Computed values

MACE-MPA-0 (machine-learned potential) run on Au2Cu3AgIn8 in P1 finished: volume = 21.5 Å³/atom
HSE run on Ga5AlPSb5 in P1, Se substituting for Sb (site 5 of 5), 1 in 10 finished: calculated widest gap near the Fermi level = 0.406 eV, calculated gap between filled and empty levels = 0.000 eV